Calculated properties

r2SCAN meta-GGA run on orthorhombic Be2GeN2(110) (space group Cmc21, No. 36) finished: ionization energy = 5.23 eV
r²SCAN+rVV10 run on orthorhombic Pd2Se2S(001) (space group Pmmn, No. 59) finished: ionization energy = 4.94 eV
r2SCAN meta-GGA run on rhombohedral Zn4CdS5(11-20) (space group R3m, No. 160) finished: ionization energy = 6.28 eV
r2SCAN meta-GGA run on monoclinic TaSc3O7(110) (space group C2/m, No. 12) finished: ionization energy = 6.44 eV
r2SCAN meta-GGA run on Ag2HgSiO4 (space group Fmm2), (010) surface finished: ionization energy = 6.16 eV
r2SCAN meta-GGA run on hexagonal lutetium scandate(11-20) (space group P63cm, No. 185) finished: ionization energy = 5.81 eV
r²SCAN+rVV10 run on orthorhombic HfY2S5(001) (space group Pnma, No. 62) finished: ionization energy = 6.44 eV
r2SCAN meta-GGA run on ZnGaGeN3 (space group C2221), (101) surface finished: ionization energy = 5.92 eV
r2SCAN meta-GGA run on tetragonal MoGa2O6(110) (space group P42/mnm, No. 136) finished: ionization energy = 7.65 eV
r2SCAN meta-GGA run on orthorhombic La2SiP2O2(310) (space group Ibam, No. 72) finished: ionization energy = 4.01 eV
r2SCAN meta-GGA run on orthorhombic Ca2MgC3O9(001) (space group P212121, No. 19) finished: ionization energy = 6.53 eV
r2SCAN meta-GGA run on tetragonal GaLiGeO4(112) (space group P4122, No. 91) finished: ionization energy = 6.99 eV